Computed values

r²SCAN+SOC gives Zn4Au3Rh2 (P-3m1) a density of states N(E) averaged over approximately E_F ± 0.4 eV of 0.256 states/eV per atom. GGA-PBEsol gives AgPd2B (R3m) a density of states N(E) averaged over approximately E_F ± 0.4 eV of 0.260 states/eV per atom.